| Formula | Symmetry | System | Method | Isotropic surface stress f (tensile positive) [N/m] |
|---|---|---|---|---|
| rock-salt yttrium monosulfide (111) | #225 | half a layer of S termination above Y | r2SCAN | 1.0 |
| inverse perovskite La₃InO (111) | - | half a layer of O termination above La₃In | r2SCAN+rVV10 | 0.6 |
| Y₄CN (011) | #74 | half a layer of C termination above 3 Y | r2SCAN | 0.3 |
| Bi2InS4Cl | C2/m | (001) surface, ending in half a plane of Cl over S | r2SCAN+rVV10 | 0.1 |